LiN₃ (space group No. 12) by r2SCAN with HSE06 band edges (remark: only lower bounds) -> p type limit above valence band 2.80 eV, n type limit below conduction band 0.82 eV
NaPrTe₂ (space group No. 227) by r2SCAN+rVV10 with HSE06 band edges -> p type limit above valence band 0.21 eV, n type limit below conduction band -0.55 eV
β-B₂O₃ by r2SCAN with HSE06 band edges (remark: only lower bounds) -> p type limit above valence band 1.10 eV, n type limit below conduction band 3.93 eV
AgZn₂AlSe₄ (space group No. 121) by r2SCAN with HSE06 band edges -> p type limit above valence band 0.46 eV, n type limit below conduction band 0.65 eV
Ag₃AsS₄ (space group No. 31) by r2SCAN with HSE06 band edges -> p type limit above valence band 0.14 eV, n type limit below conduction band 0.32 eV
KNbS₂ (space group No. 194) by r2SCAN with HSE06 band edges -> p type limit above valence band -3.21 eV, n type limit below conduction band 1.51 eV
BiNbO₄ (space group No. 2) by r2SCAN with HSE06 band edges -> p type limit above valence band 1.11 eV
Cu₂Ga₂Se₃S (space group No. 5) by r2SCAN with HSE06 band edges -> p type limit above valence band -0.28 eV, n type limit below conduction band 0.51 eV
AgMg₂InSe₄ (space group No. 121) by r2SCAN+rVV10 with HSE06 band edges -> p type limit above valence band 0.84 eV, n type limit below conduction band 0.30 eV
Mg₂GaPN₄ (space group No. 31) by r2SCAN with HSE06 band edges -> p type limit above valence band 1.30 eV, n type limit below conduction band 1.42 eV
Au(SeO₃)Cl (space group No. 2) by r2SCAN+rVV10 with HSE06 band edges -> p type limit above valence band 1.10 eV, n type limit below conduction band -0.67 eV
wurtzite-derived Mg₂SbN₃ (space group No. 36) by r2SCAN with HSE06 band edges -> p type limit above valence band 0.92 eV, n type limit below conduction band -0.70 eV
LaBi₃Te₆ (space group No. 11) by r2SCAN+rVV10 with HSE06 band edges -> p type limit above valence band 0.10 eV, n type limit below conduction band 0.28 eV
Sr₂GeO₄ (space group No. 70) by r2SCAN with HSE06 band edges -> p type limit above valence band 0.88 eV, n type limit below conduction band 0.29 eV
Na₃Cd₂AsO₆ (space group No. 12) by r2SCAN with HSE06 band edges -> p type limit above valence band 0.62 eV, n type limit below conduction band -0.01 eV
In₃GaN₄ (space group No. 8) by r2SCAN with HSE06 band edges -> p type limit above valence band 0.49 eV, n type limit below conduction band -2.31 eV
BaSr₃O₄ (space group No. 65) by r2SCAN with HSE06 band edges (remark: only lower bounds) -> p type limit above valence band 0.30 eV, n type limit below conduction band -0.19 eV
Zn₂Ge₂AsP₃ (space group No. 5) by r2SCAN with HSE06 band edges -> p type limit above valence band -0.20 eV, n type limit below conduction band 0.49 eV
pyrite-type MgTe₂ (space group No. 205) by r2SCAN+rVV10 with HSE06 band edges -> p type limit above valence band -0.12 eV, n type limit below conduction band 0.42 eV
BaLa₂Sc₂O₇ (space group No. 136) by r2SCAN with HSE06 band edges -> p type limit above valence band 0.91 eV, n type limit below conduction band 0.42 eV
Ca9CdO10 (space group C2/m) by r2SCAN with HSE06 band edges (remark: only lower bounds) -> p type limit above valence band 0.24 eV, n type limit below conduction band 1.46 eV
GaSb by r2SCAN+rVV10 with HSE06 band edges -> p type limit above valence band -0.85 eV, n type limit below conduction band -0.12 eV
AgInW₂O₈ (space group No. 13) by r2SCAN with HSE06 band edges -> p type limit above valence band 1.26 eV, n type limit below conduction band 1.18 eV
Ag2SiSe3 (space group P21/c) by r2SCAN with HSE06 band edges -> p type limit above valence band 0.16 eV, n type limit below conduction band 0.60 eV
Ru₂HfSi (space group No. 225) by r2SCAN with HSE06 band edges -> p type limit above valence band -1.67 eV, n type limit below conduction band 0.25 eV
AgGeSiP₃ (space group No. 8) by r2SCAN with HSE06 band edges (remark: only lower bounds) -> p type limit above valence band -1.29 eV
beta-Y2Si2O7 (space group C2/m) by r2SCAN with HSE06 band edges -> p type limit above valence band 1.63 eV, n type limit below conduction band 0.85 eV
columbite-type SnO₂ by r2SCAN with HSE06 band edges -> p type limit above valence band 0.97 eV, n type limit below conduction band -2.46 eV
sulvanite-type Cu₃VTe₄ (space group No. 215) by r2SCAN+rVV10 with HSE06 band edges -> p type limit above valence band -0.20 eV, n type limit below conduction band -0.15 eV
ZnAs2O4 (space group P21/c) by r2SCAN+rVV10 with HSE06 band edges -> p type limit above valence band 0.70 eV, n type limit below conduction band 0.97 eV
Sr₂MgSb₂ (space group No. 36) by r2SCAN+rVV10 with HSE06 band edges -> p type limit above valence band 0.12 eV, n type limit below conduction band -0.33 eV
Ag₂Al₂Se₃S (space group No. 5) by r2SCAN with HSE06 band edges -> p type limit above valence band -0.06 eV, n type limit below conduction band 0.87 eV